DFT results

orthorhombic C5H7Cl2N5 (Pnma); r2SCAN+D3(BJ); formation enthalpy: -0.30 eV per atom
NaLiCa2I6 (R3); DFT (r2SCAN); formation enthalpy: -1.81 eV per atom
Mg2Cd3S3Te2 (R3m); DFT (LDA) (remark: doubtful: it includes the strain energy of another functional's geometry); formation enthalpy: -0.74 eV per atom
monoclinic Zn2Hg3Se5 (Cm); AM05; formation enthalpy: -0.41 eV per atom